DFT results

Compound, Symmetry, Case, Method, B–C bond length at the defect [Å]
wurtzite AlN, P63mc, "B on Al's site next to C on N's site, charge 0, C1 but nearly Cs symmetry", HSE06 at r2SCAN's lattice, 1.651